Computed values

Calculations on the (001) surface of anatase TiO2, initially clean, following adsorption of 3.1 HCl nm⁻² (1.28 nm^2 surface supercell) with r2SCAN+rVV10 (remark: a rebuilt layer, which a real surface needn't reach; from a provisional projection; the starting surface has a lower form) yield a ⟨ICOHP⟩ of Cl–Ti bonds, added Cl bound to 1 Ti of -3.95 eV and a mean chlorine–titanium bond order (ICOBI) for added chlorine bound to 1 Ti of 0.77.